Al(CH3CH(CH2)CH3)2(Me-amd) adsorbed on Al-terminated Ni2Al3(10-11), Me-amd: N,N'-dimethylacetamidinate / detailed balance with unit sticking on optB88-vdW//rev-vdW-DF2 (remark: the same calculation in rev-vdW-DF2 missed its lab check on binding energies) / log10 of the rate constant for desorption in s⁻¹ at 200 °C -4.7 / log10 of the rate constant for desorption in s⁻¹ at 300 °C -0.1 / log10 of the rate constant for desorption in s⁻¹ at 400 °C 3.2
CH3OH adsorbed on the Rh (100) facet / detailed balance with unit sticking on optB88-vdW//rev-vdW-DF2 (remark: the same calculation in rev-vdW-DF2 missed its lab check on binding energies) / log10 of the rate constant for desorption in s⁻¹ at 200 °C 8.9 / log10 of the rate constant for desorption in s⁻¹ at 300 °C 10.0 / log10 of the rate constant for desorption in s⁻¹ at 400 °C 10.7
CH3C(CH2)OH on the mixed aluminum/ruthenium-terminated RuAl (110) surface / detailed balance with unit sticking on rev-vdW-DF2 (remark: this method missed its lab check on binding energies) / log10 of the rate constant for desorption in s⁻¹ at 200 °C 3.2 / log10 of the rate constant for desorption in s⁻¹ at 300 °C 5.8 / log10 of the rate constant for desorption in s⁻¹ at 400 °C 7.6
Al(Me-amd)(CH3)2 adsorbed on Al/Cu-terminated η2-CuAl(001) (axes b < c < a), Me-amd: N,N'-dimethylacetamidinate / detailed balance with unit sticking on optB88-vdW//rev-vdW-DF2 (remark: the same calculation in rev-vdW-DF2 missed its lab check on binding energies) / log10 of the rate constant for desorption in s⁻¹ at 200 °C -0.8 / log10 of the rate constant for desorption in s⁻¹ at 300 °C 3.1 / log10 of the rate constant for desorption in s⁻¹ at 400 °C 5.8
AlH2(dmap) adsorbed on Al/Cu-terminated θ-CuAl2(101), dmap: 1-dimethylamino-2-propoxide / detailed balance with unit sticking on rev-vdW-DF2 (remark: this method missed its lab check on binding energies; a bond is so stretched that an adsorbate may be little more than its pieces) / log10 of the rate constant for desorption in s⁻¹ at 200 °C 0.1 / log10 of the rate constant for desorption in s⁻¹ at 300 °C 3.3 / log10 of the rate constant for desorption in s⁻¹ at 400 °C 5.4
CH3CHCHC(CH3)O adsorbate on NiAl(100), Al-terminated / detailed balance with unit sticking on r²SCAN+rVV10//rev-vdW-DF2 (remark: the same calculation in rev-vdW-DF2 missed its lab check on binding energies) / log10 of the rate constant for desorption in s⁻¹ at 200 °C -19.3 / log10 of the rate constant for desorption in s⁻¹ at 300 °C -12.6 / log10 of the rate constant for desorption in s⁻¹ at 400 °C -7.9